crystal, case, functional, average Ni–Br bond length [Å], mean Ni–O(water) bond distance [Å], number of solute–outer water hydrogen bonds with the solute as donor, number of solute–outer water hydrogen bonds with the solute as acceptor
aqueous [NiBr2(H2O)4] complex, "triplet state, octahedral geometry", B3LYP-D4/C-PCM with 12 explicit outer waters, 2.632, 2.110, 8, 8